First-principles data

When CoAl5 (space group I4/mcm) is calculated with r2SCAN meta-GGA, the ΔEf is -0.23 eV per atom.
We ran r2SCAN meta-GGA on La2CuSn (space group P21/m) and found that its ΔEf is -0.54 eV per atom.
We ran r2SCAN meta-GGA on YMgPt2Zn2 (space group #164) and found that its ΔEf is -0.85 eV per atom.
We ran r2SCAN meta-GGA on NaAgTcF6 (space group P-31c) and found that its ΔEf is -2.35 eV per atom.
We ran r2SCAN meta-GGA on BaCeTcN4 (space group #11) and found that its ΔEf is -0.97 eV per atom.
When CsIn2Br3 (space group #26) is calculated with r²SCAN+rVV10, the ΔEf is -1.15 eV per atom.
When ThCuIn (space group #216) is calculated with r2SCAN meta-GGA, the ΔEf is -0.39 eV per atom.
We ran r²SCAN+rVV10 on Cs2Cu2ZrS4 (space group #21) and found that its ΔEf is -1.27 eV per atom.